Calculated properties

When CH2CCHC adsorbed on Si-terminated HfSi(210) (axes b < c < a) is calculated with rev-vdW-DF2, the nearest surface Si distance from adsorbate C is 1.90 Å, the nearest surface Hf distance from adsorbate C is 2.14 Å, the max. C-C bond length (adsorbate) is 1.45 Å and the d(C–H) in the adsorbate is 1.10 Å. When thermal ALD of Ti5Si3 on Si/Ti-terminated Ti5Si3(0001) from Ti(N(CH3)2)2Cl2, then SiH2I2 (doses: 10 Pa for 2 s then 100 Pa for 10 s, with 5 s purges) is calculated with a mean-field microkinetic model on r2SCAN+rVV10//rev-vdW-DF2 (worse than guessing on published processes) (remark: this model missed its lab check; growth from the precursor alone may be false; the model has no sink for the precursor's carbon, so any that stays limits growth; some by-products' volatility is assumed; no growth of Ti5Si3; that may be false, as this functional puts deposition too far uphill; not yet steady), the net Si atom uptake per ALD cycle at 200 °C is 0.00 atoms/nm² and the net Ti atom uptake per ALD cycle at 200 °C is 0.00 atoms/nm². When the reaction SiCH3* → CH3* + Si* on Si-terminated Mo5Si3(110) is calculated with rev-vdW-DF2 (remark: not checked against measurements), the reaction energy with each species adsorbed separately is 0.54 eV. We ran HISS on the hafnium–magnesium complex (Hf$_\text{Si}$–Mg$_\text{Si}$) in beta-silicon nitride (net magnetization 1 μB (q = -1), 0 μB (q = -2)) (remark: such values missed their lab check) and found that its luminescence band width at 0 K for capture of an electron by the defect with charge -1 is 0.62 eV and its emission bandwidth at 0 K for hole capture by a center of charge -2 is 0.58 eV.